DFT results

r2SCAN+rVV10 predicts that TiTe4 [P4/mcc] has a mass density of 6.34 g/cm^3, a decomposition energy (negative if stable) of 24 meV atom⁻¹, a cohesive energy per atom of 3.46 eV atom⁻¹ and a N(E_F) of 0.29 per eV per atom. DFT-HSE06 gives Ba3(BO3)P [P6_3/mmc] a calculated smallest direct gap of 2.52 eV. DFT-HSE06 gives AgZn2InS4 [I-4] a static dielectric constant κ of 8.8. DFT-r2SCAN gives Ba2CuScO4 [P4/mmm] a mass density of 5.47 g/cm^3, a decomposition energy (negative if stable) of -41 meV atom⁻¹ and a cohesive energy per atom of 5.72 eV atom⁻¹.